DFT results

Crystal; Space group; System; Method; Remark; Result
gas-phase Al(CH3)2Cl + SiCl4 ligand-exchange product complex before dissociation into Al(CH3)Cl2 and SiCl3CH3; -; multiplicity = 1; ωB97X-D3(BJ); -; "S_rel (298 K, 1 bar, separated reactants as zero) -158.5 J/(mol K); length of the additional Al-Cl bond between the two reactants 2.50 angstrom; Al–Cl Mayer BO (additional inter-reactant bond) 0.38; Hirshfeld charge of the first reactant fragment 0.00 e"
CuAu-type In0.5Ga0.5As; -; pair made of an In vacancy defect and a H interstitial defect (v_In–H_i), chemically ordered alloy, most stable configuration at every charge state; r2SCAN; not checked against measurements; "defect relaxation volume in charge state -2 at E_F = E_VBM -18.5 Å^3; trace of the relaxation volume tensor for q = -2, E_F at the CBM -49.3 Å^3; dE_f/dε_∥ ((001) biaxial strain, tension positive, charge state -2, E_F = E_VBM) 172 meV/%; formation energy change per unit tensile strain under uniaxial stress along [100] (tetragonal axes), lowest value over orientations, q = -2, E_F at the valence band maximum 75 meV/%; maximum strain derivative of the defect formation energy over orientations, uniaxial tension along [100] of the tetragonal cell, charge state -2, Fermi level at the VBM 94 meV/%"
Al(CH3CH(CH2)CH3)(CH3) on the Al-terminated γ-TiAl(110) surface; -; -; rev-vdW-DF2; some starts fell apart, so it may be short-lived; "shortest aluminum-aluminum bond from adsorbate to surface 2.58 angstrom; nearest-neighbour Al_ads–Ti_surf distance 2.66 angstrom; nearest-neighbour C_ads–Al_surf distance 2.15 angstrom; longest Al-C bond length in the adsorbate 2.30 angstrom; C–C bond length in the adsorbate 1.53 angstrom"
clean tungsten (110) surface; -; "reaction Hf(MeCp)2Me(OMe) → C14H19HfO* + H* (by C-H scission; Hf(MeCp)2Me(OMe) = methoxo(methyl)bis(methylcyclopentadienyl)hafnium), cell footprint 1.13 nm²"; r2SCAN+rVV10; "this method missed its lab check on barriers; crowded by its periodic images; the adsorbed molecule has a nearly broken bond"; activation barrier relative to the adsorbed state 0.17 eV
θ-TaN; P-6m2; vacancy of N; PBEsol; "a doubtful electronic state; not checked against measurements"; "change in defect formation energy at -1.5% volumetric strain under hydrostatic deformation -19 meV; change in defect formation energy at +1.5% volumetric strain under hydrostatic deformation 9 meV; strain-induced change in formation energy, (001) biaxial strain of -2% -136 meV; strain-induced change in formation energy, (001) biaxial strain of +2% 49 meV; strain-induced shift in formation energy, uniaxial stress along [100], ε = -1% -24 meV; strain-induced shift in formation energy, uniaxial stress along [100], ε = +1% 9 meV"
cubic Al (aluminum); #225; Mo-O pair (Mo on Al's site and interstitial O), 108-atom host supercell, defects separated by 2.19 Å, no host atom adjacent to both, 3 aluminum atoms next to the oxygen; r2SCAN; -; "change in total relaxation volume on association of the two defects 3.0 Å^3; maximum host-atom displacement 0.14 angstrom; Mo Bader charge -1.97 e; nearest Mo–Al separation 2.64 angstrom; displacement of Mo from the ideal lattice site 0.25 angstrom; O Bader charge -1.75 e"
wurtzite GaN with Zn on 8.33% of the cation sites and O on 8.33% of the anion sites; -; stress-free, one quasi-random Ga44Zn4N44O4 cell; r2SCAN+rVV10; -; "mean Born effective charge of Ga, ⊥ c 2.64 e; mean Z*_33 of Ga (3 ∥ c) 2.77 e; mean Born effective charge of Zn, ⊥ c 1.95 e; mean Z*_33 of Zn (3 ∥ c) 2.07 e; mean Born effective charge of N, ⊥ c -2.59 e; mean Z*_33 of N (3 ∥ c) -2.72 e"
adsorbed CH2NCH on Hf/N-terminated HfN(100); -; -; optB88-vdW//rev-vdW-DF2; "the same calculation in rev-vdW-DF2 missed its lab check; the program warned about an electronic state"; formation energy taking CH4(g), NH3(g) and H2(g) as reference states 2.31 eV
gas-phase reaction MoEt6 → MoEt5 + Et; -; -; r2SCAN-D4//PBE0-D3(BJ); -; DH_298 (bond dissociation enthalpy) 71.7 kJ mol⁻¹
an isolated pair of neutral Sr atoms; -; lowest electronic state found, the interaction energy over the bare nuclei's repulsion; scalar-relativistic r2SCAN; not checked against measurements; "screening function of the repulsive pair potential at 0.3 Å 0.132; screening function of the repulsive pair potential at 0.35 Å 0.103; screening function of the repulsive pair potential at 0.4 Å 0.0818; screening function of the repulsive pair potential at 0.45 Å 0.0671; screening function of the repulsive pair potential at 0.5 Å 0.0545; screening function of the repulsive pair potential at 0.6 Å 0.0353"
neutral Pd atom interacting with a neutral In atom in vacuum; -; energetically lowest electronic state obtained; scalar-relativistic r2SCAN; -; "energy of the next electron configuration found above the lowest at 1.3 Å separation 0.47 eV; energy of the next electron configuration found above the lowest at 1.4 Å separation 0.24 eV; energy of the next electron configuration found above the lowest at 1.5 Å separation 0.60 eV; energy of the next electron configuration found above the lowest at 1.6 Å separation 0.85 eV"
cubic TiC (titanium carbide); #225; Ni replacing C (Ni_C), chemical-potential range limited by precipitation of the pure elements or by vacancies forming spontaneously, without other compounds as competing phases; optB86b-vdW on r2SCAN geometries; not checked against measurements; "dissolution energy of Ni from bulk Ni (Ti-rich) 2.56 eV; dissolution energy of Ni from bulk Ni (C-rich) 3.42 eV"